We ran DFT (r2SCAN) on GeSi3O8 (space group Immm) and found that its share of the positive part of the expansion at 300 K that modes with a negative Grüneisen parameter cancel, by r2SCAN is 0.00 %, its mean linear thermal expansion at 300 K in the full quasi-harmonic approximation by r2SCAN is 4.9 10⁻⁶/K, its highest thermal expansion in any direction at 300 K by r2SCAN is 7.3 10⁻⁶/K, its lowest thermal expansion in any direction at 300 K by r2SCAN is 1.6 10⁻⁶/K and its thermal expansion along the least expanding axis at 300 K by r2SCAN is 1.6 10⁻⁶/K. When Tl₂GeS₃ (space group P1̄) is calculated with strained cells' levels (r2SCAN, without spin-orbit coupling), the holes' deformation potential is 1.5 eV. When Ga3VO7 (space group R3m) is calculated with an optimally tuned hybrid (PBE-based), the tuned share of exact exchange at short range is 26.4 % and the spread of the Wannier function that it's tuned on is 0.94 Å². When Ti₂CN (space group R3̄m) is calculated with PBEsol with the coupling to phonons, the Sommerfeld coefficient γ is 4.43 mJ/(mol K²).